{"formula": "Br6MnNa2Sn", "sg": "R3", "xc": "HSE06", "magnetic moment [μB per atom]": 0.5}
{"formula": "Co2MnZn4", "sg": "R-3m", "xc": "r2SCAN+rVV10", "magnetic moment [μB per atom]": 0.9}
{"formula": "F5Fr2Rh", "sg": "P4/mmm", "case": "biaxially strained by -3% in the (001) plane, cell otherwise fixed", "xc": "HSE06", "magnetic moment [μB per atom]": 0.0}
{"formula": "Ba2LaRuO6", "sg": "R-3", "case": "-1.5% biaxial strain in the (0001) plane", "xc": "PBEsol", "remark": "not the ground state", "magnetic moment [μB per atom]": 0.3}
{"formula": "Al2InSb4Ti", "sg": "I-4", "xc": "HISS", "magnetic moment [μB per atom]": 0.1}
{"formula": "F6NbV", "sg": "I4/mmm", "case": "+3% equibiaxial strain in (001)", "xc": "r2SCAN", "magnetic moment [μB per atom]": 0.0}
{"formula": "AsFeOSi", "sg": "P4mm", "xc": "PBEsol", "remark": "not the ground state", "magnetic moment [μB per atom]": 0.0}
{"formula": "inverse Heusler AlFeMn2", "sg": "F-43m", "case": "in the Mn2FeGa lattice", "xc": "rev-vdW-DF2+SOC", "remark": "doubtful", "magnetic moment [μB per atom]": 0.3}
{"formula": "PtS2Se4V2", "sg": "P3m1", "xc": "rVV10", "magnetic moment [μB per atom]": 0.2}
{"formula": "F6RbRh", "sg": "R-3m", "xc": "LDA", "magnetic moment [μB per atom]": 0.2}
{"formula": "InMoO4", "sg": "I4_1md", "xc": "r2SCAN", "magnetic moment [μB per atom]": 0.2}
{"formula": "AuCFe2", "sg": "C2/m", "xc": "HSE12", "magnetic moment [μB per atom]": 1.7}
{"formula": "Mg2VI6", "sg": "P-31m", "xc": "r2SCAN+D3(BJ)", "magnetic moment [μB per atom]": 0.3}
{"formula": "V4RhAu3", "sg": "I4/mmm", "case": "on the lattice of Ta4RhAu3", "xc": "AM05", "magnetic moment [μB per atom]": 0.0}
{"formula": "rhombohedral lanthanum ferrite", "measured": "LaFeO3 (orthorhombic perovskite, Pnma): saturation moment per atom = 0.0088 μB (single crystal, in a saturating field, weak ferromagnetic moment of canted antiferromagnet)", "xc": "LDA", "magnetic moment [μB per atom]": 0.8}
{"formula": "AuCa2Co3", "sg": "R-3m", "case": "+1% equibiaxial strain in (10-10)", "xc": "r2SCAN", "magnetic moment [μB per atom]": 0.7}
{"formula": "GdAgO2", "sg": "R-3m", "xc": "SOGGA", "magnetic moment [μB per atom]": 1.8}
{"formula": "CdI2-type vanadium ditelluride", "case": "shear strain of +4.5% between the [1-100] and [11-20] directions", "xc": "r2SCAN+D3(BJ)", "magnetic moment [μB per atom]": 0.4}
{"formula": "B2FeRe", "sg": "Amm2", "case": "in the MnFeB2 lattice", "xc": "r2SCAN", "magnetic moment [μB per atom]": 0.5}
{"formula": "Fe2P2O7", "sg": "C2/m", "xc": "LDA+SOC", "magnetic moment [μB per atom]": 0.7}
{"formula": "BaCoPtP2", "sg": "I-4m2", "case": "on the lattice of BaCoNiP2", "xc": "HSE06", "magnetic moment [μB per atom]": 0.3}
{"formula": "Cu2NiRh", "sg": "Fm-3m", "xc": "PBEsol", "magnetic moment [μB per atom]": 0.3}
{"formula": "CaRhF6", "sg": "R-3", "xc": "r2SCAN", "magnetic moment [μB per atom]": 0.1}
{"formula": "Br6VZr", "sg": "P-31m", "xc": "rVV10", "magnetic moment [μB per atom]": 0.0}
{"formula": "Ba2IrO6Zn", "sg": "Fm-3m", "case": "-2% equibiaxial strain in (001)", "xc": "PBEsol+SOC", "remark": "not the ground state", "magnetic moment [μB per atom]": 0.1}
{"formula": "CuV2O6", "sg": "P-1", "case": "+1% uniaxial strain along [001]", "xc": "r2SCAN+rVV10", "magnetic moment [μB per atom]": 0.1}
{"formula": "CMgNi2Rh", "sg": "P4/mmm", "case": "in the MgCoNi2C lattice", "xc": "PBEsol", "magnetic moment [μB per atom]": 0.0}
{"formula": "paramontroseite VO2", "sg": "Pnma", "case": "+3.6% shear strain between [001] and [100]", "xc": "HSE06", "magnetic moment [μB per atom]": 0.3}
{"formula": "AlGaV6", "sg": "Pm-3", "case": "in the V6AlSn lattice", "xc": "AM05", "magnetic moment [μB per atom]": 0.2}
{"formula": "CoSn2I6", "sg": "C2/m", "case": "on the lattice of CoPb2I6", "xc": "r2SCAN+rVV10", "magnetic moment [μB per atom]": 0.3}
{"formula": "Au5Co", "sg": "Cmmm", "xc": "AM05", "remark": "not the ground state; doubtful: it relaxed to a cell whose proportions differ from the given one's by over 8%", "magnetic moment [μB per atom]": 0.3}
{"formula": "Cr2Zr", "sg": "Fd-3m", "case": "in the TaCr2 lattice", "xc": "SCAN+rVV10", "magnetic moment [μB per atom]": 0.0}